compound	space group	case	theory	remark	result
amorphous indium gallium oxide with an atomic In:Ga ratio of 3:1	-	O atom (bonded to 1 In and 2 Ga; to 3 In and 1 Ga without the defect; 1.88 Å from the defect) at an O vacancy (charge +2; the missing O was bonded to 2 In and 2 Ga; nearest metals Ga at 2.0 Å, Ga at 2.1 Å, In at 2.6 Å, In at 2.7 Å and In at 3.6 Å)	LAK on r²SCAN geometries	such values missed their lab check; a learned potential made the glass	C_Q (e²qQ/h) of ¹⁷O 5.53 MHz
4H-silicon carbide	P6₃mc, no. 186	C-site P complexed with a H interstitial, quasi-cubic (k) C site, total magnetic moment 0 μB for q = +2 and 1 μB for q = +1, metastable configuration for q = +1	HSE06	one charge is never the lowest (negative U); it has rearranged away from the named sites; the pair isn't bound at some charges; one vibration describes it poorly; such values missed their lab check	Huang–Rhys factor in charge state +2, starting from the geometry of charge state +1 7.9; effective mode energy in charge state +2, one-dimensional +2/+1 configuration coordinate 49 meV; effective mode energy in charge state +1, one-dimensional +2/+1 configuration coordinate 55 meV; luminescence band width at 0 K for capture of a hole by the defect with charge +1 0.31 eV
amorphous gallium zinc oxide with an atomic Ga:Zn ratio of 5:1	-	Zn atom (bonded to 4 O and 1 H; to 5 O without the defect; 2.03 Å from the defect) at an O vacancy holding one H (charge +1; as H on metal; the missing O was bonded to 2 Ga and 1 Zn; nearest metals Ga at 1.7 Å, Zn at 2.0 Å, Ga at 2.5 Å, Ga at 2.8 Å and Ga at 3.2 Å)	r²SCAN	such values missed their lab check; a learned potential made the glass	⁶⁷Zn NQCC (C_Q) 22.1 MHz; electric-field-gradient (EFG) asymmetry η 0.28
Ta	Im-3m	Mn on Ta's site at the ⟨100⟩ edge dislocation, Burgers vector ⟨100⟩, line along ⟨011⟩, glide plane (011), one defect per 9.3 Å of line	PBEsol	the same calculation in r2SCAN missed its lab check	defect–dislocation interaction energy, with attraction counted as positive 1.51 eV
amorphous indium zinc oxide with an atomic In:Zn ratio of 5:1	-	Zn atom (bonded to 4 O; 3.99 Å from the defect) at an O vacancy (charge 0; the missing O was bonded to 3 In and 1 Zn; nearest metals In at 2.0 Å, In at 2.2 Å, In at 2.5 Å, Zn at 3.3 Å and In at 3.5 Å)	r²SCAN	not checked against measurements; a learned potential made the glass; it may ionize in a larger cell; with the core hole its sign may differ	Zn 1s BE shift (initial state only) vs. mean Zn BE of the defect-free film 0.14 eV; initial-state contribution to the Zn 1s binding energy shift, referenced to the same atom with no defect present 0.05 eV
hafnium nitride (HfN)	Fm3̄m, no. 225	freestanding [100]-oriented nanowire, 0.62 nm in diameter,, wire stoichiometry Hf₆N₆, 12 atoms in the 1D unit cell, temperature 300 K, axial current flow	PBEsol on rescaled r²SCAN geometries	not checked against measurements	G_ball 5.01 G₀; ballistic conductance per unit area 1.29 ×10¹⁵ S/m²; Sharvin conductance per unit area relative to the bulk value 1.19; σ/σ_bulk in the constant relaxation time approximation with τ = τ_bulk 0.835
HCO adsorbate on Ir(111) predosed with 1.9 hfac per square nanometre	-	1.61 nm² cell, hfac: hexafluoroacetylacetonate	optB88-vdW//rev-vdW-DF2	the same calculation in rev-vdW-DF2 missed its lab check on clean surfaces	formation energy referenced to gas-phase CH₄, H₂O and H₂ 1.13 eV
amorphous gallium zinc oxide with an atomic Ga:Zn ratio of 2:1	-	Ga atom (bonded to 4 O; 3.60 Å from the defect) at an O vacancy with one H 3.0 Å away (charge -1; as H on metal; the missing O was bonded to 2 Ga and 2 Zn; the metals nearest to the vacant site are Ga at 1.1 Å, Ga at 1.7 Å, Zn at 2.5 Å, Ga at 3.2 Å and Zn at 3.4 Å)	r²SCAN	such values missed their lab check; a learned potential made the glass; metals trap two of the electrons; includes a lasting rearrangement of the glass	⁷¹Ga quadrupole coupling constant (C_Q) 20.9 MHz; electric-field-gradient (EFG) asymmetry η 0.14
Ge-substituted perovskite SrHfO₃ (1 Ge on Hf sites per 8 formula units)	-	R3̄ symmetry, under stress-free conditions	DD-PBE0 on r²SCAN+rVV10 geometries	not checked against measurements; functionals give different space groups	computed VBM–CBM gap 6.35 eV
Al(EtCp) adsorbed on Al/Ru-terminated RuAl(110)	-	-	r²SCAN+rVV10//rev-vdW-DF2	the same calculation in rev-vdW-DF2 missed its lab check on binding energies; the slab's lower magnetic state isn't used	adsorption free energy in the harmonic approximation at 200 °C and 10 Pa -2.36 eV; adsorption free energy in the harmonic approximation at 300 °C and 10 Pa -2.08 eV; adsorption free energy in the harmonic approximation at 400 °C and 10 Pa -1.80 eV
amorphous HfSiO4	-	reaction Si-O + NH3 → Si-NH2 + H-O of one molecule with one Si-O bond, at one 1.6 Å bond picked for a low transition state, with the attacked Si bonded to 4 O, and the leaving O to 2 Si at an angle of 130° to the bond	r²SCAN+rVV10	this method missed its lab check on reaction energies; a learned potential made the glass; the search is unsure in glasses with a metal; the attacked bond doesn't fully break	reaction free energy ΔG (T = 25 °C, p = 1 bar for each gas) 0.09 eV; reaction free energy ΔG (T = 400 °C, p = 1 bar for each gas) 0.70 eV; reaction free energy ΔG (T = 900 °C, p = 1 bar for each gas) 1.47 eV
gaseous MoClF3	-	-	PBE0-D3(BJ)//ωB97X-D3(BJ)	the singlet is spin-contaminated, so the true gap may be twice this	spin-state splitting (singlet minus triplet) 38.9 kJ/mol
Zr diffusion along the Σ13 (320)[001] symmetric tilt grain boundary in fcc Cu	-	-	PBEsol	the same calculation in r2SCAN missed its lab check	segregation energy relative to the most stable site in bulk Cu (negative = favourable) -1.28 eV
amorphous In-Ga-Zn oxide (In:Ga:Zn = 1:3:6)	-	O atom (bonded to 1 Ga and 2 Zn; 2.60 Å from the defect) at an O vacancy holding one H (charge -1; as H on metal; the missing O was bonded to 2 Ga and 2 Zn; nearest metals Zn at 1.8 Å, Zn at 2.2 Å, Ga at 2.7 Å, Ga at 3.1 Å and Ga at 3.4 Å)	r²SCAN	such values missed their lab check; a learned potential made the glass; it may ionize in a larger cell; metals trap two of the electrons, and in HSE06 such forms are almost never as stable as charge +1	C_Q (e²qQ/h) of ¹⁷O 4.32 MHz; electric-field-gradient (EFG) asymmetry η 0.77
monoclinic zirconia	-	Zr-site Nb complexed with Zr-site Si, energetically preferred configuration in each charge state	HSE06	the supercell may bias an open shell's anisotropy; its two charges lie on unlike sites or axes; not checked against measurements	(+1/0) charge transition level above the VBM at -1.5% hydrostatic volume change 4.167 eV; (+1/0) charge transition level above the VBM at +1.5% hydrostatic volume change 4.035 eV; thermodynamic transition level ε(+1/0) relative to the valence band maximum under -2% biaxial strain in the (001) plane 4.176 eV; thermodynamic transition level ε(+1/0) relative to the valence band maximum under +2% biaxial strain in the (001) plane 4.097 eV; CTL (+1/0) referenced to the valence band edge at -1% strain, uniaxial loading along [100] 4.152 eV; CTL (+1/0) referenced to the valence band edge at +1% strain, uniaxial loading along [100] 4.035 eV
gaseous GaC13H27O2 in the saturated vapor over solid Ga2(C5H9O2)2(C4H9)4 (C5H9O2 has SMILES [O-]CC1CCCO1, C4H9 has SMILES [CH2-]C(C)C)	-	hypothetical molecular crystal isostructural with the Al analogue, space group P1̄, 1 f.u. per primitive cell	r²SCAN+rVV10//rev-vdW-DF2	the same calculation in rev-vdW-DF2 missed its lab check on differences between like compounds; melting and decomposition are ignored	mole fraction in the saturated vapor at a total pressure of 1 Torr 0.031
α-alumina	-	Al-site Ca complexed with Al-site Mg, charge -1, spin 1/2, about C1 symmetry, nucleus: O with 2 Al at 1.85 to 1.92 Å, 1 Mg at 1.99 Å and 1 Ca at 2.12 Å, with the most spin	HSE06	-	principal component of A(¹⁷O) with the smallest absolute value 10.5 MHz; principal component of A(¹⁷O) with the second-largest magnitude 10.8 MHz; ¹⁷O HFC principal value A_ii (greatest in magnitude) -235 MHz; core contribution to the ¹⁷O Fermi contact term 68.2 MHz
the aqueous oxidation of the Si-H bond of Si(SiH3)3-H (a cluster model of silicon) by H2O2	-	2 further explicit waters, etchant at 1 mol/L, multistep oxidation	PBE0-D3(BJ)/SMD//B3LYP-D4	this method missed its lab check	free energy of activation ΔG_act (25 °C, max. rise from reactants or any prior minimum) 130.5 kJ/mol; log10 of the per-bond transition state theory rate in s⁻¹ at 25 °C in 1 M etchant -10.1
the gas-phase ligand exchange ZrF4 + SiH2I2 → ZrF3I + SiH2FI	-	-	ωB97M-V//ωB97X-D3(BJ)	not checked against measurements	enthalpy of activation at 298 K (singlet pathway, from separated reactants) 35.3 kJ/mol
hydroxylated α-cristobalite SiO₂(101) (single silanols, 4.9 OH/nm²)	-	band of the Hf-Cl stretch of Cl bonded to Hf (the lower in wavenumber of 2 such; one mode per cell) at the reacting site after the step Ta-O-H* + HfCl4 → Ta-O-HfCl3* + HCl (earlier: TaCl5 binds at O-H and loses Cl as HCl, then H2O replaces the grafted group's Cl with OH, releasing HCl (four times)), A_cell = 1.6 nm²	rev-vdW-DF2	such values missed their lab check in r2SCAN+rVV10; the product may have lower forms; less sure, as it couples to atoms that were held	wave number (harmonic) 305 cm-1
gaseous Ru(N(CH3)2)F4	-	-	PW6B95-D3(BJ)//ωB97X-D3(BJ)	-	energy of the quartet relative to the doublet 18.1 kJ/mol
Al(CH₃)₂Cl·(CH₃)₃CNH₂ adduct preceding gas-phase protolysis to Al((CH₃)₃CNH)(CH₃)₂ and HCl	-	singlet state	ωB97X-D3(BJ)	-	H–Cl distance (bond formed in the reaction) 2.82 Å; MBO of the H–Cl bond that forms in the reaction 0.00
Ti_Ge-doped rutile-type GeO₂ (P42/mnm) at 6.25% Ge-site occupancy (2.2×10^21 cm^-3)	-	periodic neutral impurities, r2SCAN lattice of the undoped host, spin-orbit coupling neglected	r²SCAN	not checked against measurements	impurity scattering potential for electrons (rms matrix element times cell volume) at q = 0.90 Å⁻¹ and 1.89 eV from the conduction band edge 40 eV Å³
amorphous In-Ga oxide (In:Ga = 1:2)	-	O atom (of a hydroxyl; neighbours In at 2.22 Å (which has 6 O), In at 2.24 Å (7 O), In at 2.35 Å (6 O); H at 0.984 Å; 0.98 Å from the defect) at interstitial H (charge +1; as a hydroxyl; nearest metals Ga at 2.4 Å, In at 2.6 Å, In at 2.7 Å, In at 2.9 Å and Ga at 3.1 Å)	LAK ΔSCF on r²SCAN geometries	a learned potential made the glass; without the cell's charged background, about 0.2 eV higher per unit of positive charge	O 1s core-level shift (CLS) from the mean O binding energy in the pristine film 1.06 eV
solid Mg(thf)(C5H5)2	-	molecular solid crystallizing in C2/c, primitive cell containing 2 formula units	r²SCAN-D4//rev-vdW-DF2	the same calculation in rev-vdW-DF2 missed its lab check on differences between like compounds	sublimation energy at 0 K without ZPE 123.8 kJ/mol; heat of sublimation at 298 K 116.8 kJ/mol; static sublimation energy (D4 dispersion term only) 61.7 kJ/mol
gaseous ScMe3	-	name: trimethylscandium	binary-encounter-Bethe (BEB) theory on G0W0 levels//ωB97X-D3(BJ)	not checked against measurements	total cross section for ionization by electron impact at 10 eV 0.296 Å²; total cross section for ionization by electron impact at 12 eV 1.20 Å²; total cross section for ionization by electron impact at 15 eV 3.17 Å²; total cross section for ionization by electron impact at 20 eV 6.70 Å²; total cross section for ionization by electron impact at 30 eV 11.3 Å²; total cross section for ionization by electron impact at 50 eV 14.5 Å²
bare Mo(110)	-	ordered monolayer of the phosphonic acid C7H9O3P (R-PO(OH)2 → RPO3H* + ½ H2, R = benzyl), 3.58 molecules per nm², 1 per cell	r²SCAN+rVV10 on rev-vdW-DF2 geometries	this kind of calculation missed its lab check; such changes were mostly too negative	Φ_coated − Φ_uncoated -2.28 eV
diamond-cubic germanium	Fd3̄m, no. 227	Ag substitutional, at the measured lattice, charge -2, spin 1/2, about Cs symmetry, nucleus: Ge with 4 Ge at 2.44 to 2.46 Å, 2.44 Å from the atom with the most spin, mean of 2 alike	HSE06	probably depends on the cell's size; sensitive to the k-mesh	net unpaired spin inside the atomic Voronoi polyhedron 0.031 electrons; N_s↑ − N_s↓ in the atom's PAW sphere 0.002 electrons; p-orbital spin population in the atom's PAW sphere 0.011 electrons; d-projected spin magnetization within the atom's PAW sphere 0.003 electrons
cobalt disilicide (CoSi₂)	-	open step edge parallel to [112̄] between (111) terraces, fluorite structure, unreconstructed, terraces terminated by a complete Si-Co-Si trilayer, single-layer step, from vicinal (597) with terrace width 13.2 Å, third most stable edge termination in PBEsol at mid-range chemical potentials, lowest-coordinated atom 4-fold Co, Si deficit of 1 per period relative to bulk plus terraces, for the 4-fold coordinated Co atom (2.76 Å cutoff)	PBEsol	-	z − z_bulk (z along the outward normal of the vicinal surface) -0.16 Å; average relative bond-length change Δd/d_bulk -2.8 %; centre of gravity of the occupied d states referenced to the Fermi energy -1.56 eV
rutile titanium dioxide	-	Ti-site Fe, total magnetization (μB): 4 for q = +2, 3 for q = +1	HSE06	one charge is never the lowest (negative U); the spin is unsure; depends on the cell's size; the host also self-traps holes; such energies were too low in their lab check	E_abs for hole photoemission to the valence band from q = +2 (vertical) 1.37 eV
Pd	Fm-3m	He migration by the interstitial mechanism	PBEsol on rescaled r²SCAN geometries	not checked against measurements; run without spin, though r2SCAN would give the crystal moments	migration energy for three-dimensional diffusion excluding zero-point energy 0.11 eV; activation energy for three-dimensional migration including r2SCAN zero-point energy 0.07 eV
reaction Al(N(CH₃)₂)(Cp)* → Al(N(CH₃)₂)* + (Cp)* on Al-terminated Ni₂Al₃(101̄1)	-	-	harmonic transition-state theory on optB88-vdW//rev-vdW-DF2	the same calculation in rev-vdW-DF2 missed its lab check on barriers	log10(k_f/s⁻¹) at 200 °C 6.3; log10(k_f/s⁻¹) at 300 °C 7.6; log10(k_f/s⁻¹) at 400 °C 8.5; log10 k_b (s⁻¹ per site, unit coverages) at 300 °C 5.4